{"compound": "Bi1 C1 Sc4 Sn1", "space_group": "Cmcm, no. 63", "method": "r2SCAN meta-GGA", "mean Bader charge (Sc) [e]": 1.53, "mean Bader charge (Sn) [e]": -2.03, "mean Bader charge (C) [e]": -2.32, "mean Bader charge (Bi) [e]": -1.77}
{"compound": "Ca1 Ge1 Sc1", "space_group": "P4/nmm, no. 129", "method": "r2SCAN meta-GGA", "mean Bader charge (Ca) [e]": 1.34, "mean Bader charge (Sc) [e]": 1.25, "mean Bader charge (Ge) [e]": -2.60}
{"compound": "MnFe2Se4", "space_group": "C2/m", "method": "r2SCAN meta-GGA", "mean Bader charge (Mn) [e]": 1.12, "mean Bader charge (Fe) [e]": 1.00, "mean Bader charge (Se) [e]": -0.78}
{"compound": "La3Co2Ge3", "space_group": "Cmcm", "method": "r2SCAN meta-GGA", "mean Bader charge (La) [e]": 1.34, "mean Bader charge (Co) [e]": -0.31, "mean Bader charge (Ge) [e]": -1.13}
{"compound": "Na2PdO3", "space_group": "C2/m", "method": "r2SCAN meta-GGA", "mean Bader charge (Na) [e]": 0.86, "mean Bader charge (Pd) [e]": 1.42, "mean Bader charge (O) [e]": -1.05}
{"compound": "CsYbInTe3", "space_group": "Cmcm", "method": "r2SCAN+rVV10", "mean Bader charge (Cs) [e]": 0.78, "mean Bader charge (Yb) [e]": 1.50, "mean Bader charge (In) [e]": 0.70, "mean Bader charge (Te) [e]": -0.99}
{"compound": "Pt4 Rh1 V5", "space_group": "P4/mmm, no. 123", "method": "r2SCAN meta-GGA", "mean Bader charge (V) [e]": 1.10, "mean Bader charge (Rh) [e]": -1.05, "mean Bader charge (Pt) [e]": -1.11}
{"compound": "B2 Ga1 Hf2 Ir5", "space_group": "P4/mbm, no. 127", "method": "r2SCAN meta-GGA", "mean Bader charge (Hf) [e]": 1.96, "mean Bader charge (Ir) [e]": -0.91, "mean Bader charge (Ga) [e]": 0.67, "mean Bader charge (B) [e]": -0.02}
{"compound": "Mo1 V1 W6", "space_group": "Cmmm, no. 65", "method": "r2SCAN meta-GGA", "mean Bader charge (V) [e]": 0.88, "mean Bader charge (W) [e]": -0.16, "mean Bader charge (Mo) [e]": 0.08}
{"compound": "Cr2 Mn1 V1", "space_group": "F-43m, no. 216", "method": "r2SCAN meta-GGA", "mean Bader charge (V) [e]": 0.55, "mean Bader charge (Cr) [e]": -0.03, "mean Bader charge (Mn) [e]": -0.49}
{"compound": "Fe8 Mg1 Sc3", "space_group": "R3m, no. 160", "method": "r2SCAN meta-GGA", "mean Bader charge (Sc) [e]": 1.44, "mean Bader charge (Mg) [e]": 1.53, "mean Bader charge (Fe) [e]": -0.73}
{"compound": "MgZn2-type CaCd2", "method": "r2SCAN meta-GGA", "mean Bader charge (Ca) [e]": 1.33, "mean Bader charge (Cd) [e]": -0.66}